Simulation summary

- Y$_{7}$Ni$_{2}$Te$_{2}$ [Imm2, #44]: HSE06 hybrid DFT computed E$_{g}$ 0.00 eV
- BaTaSe$_{3}$ [P6$_{3}$/mmc, #194], (10$\bar{1}$0) surface plane, t$_{film}$ = 12.3 Å: GAM electron work function 3.08 eV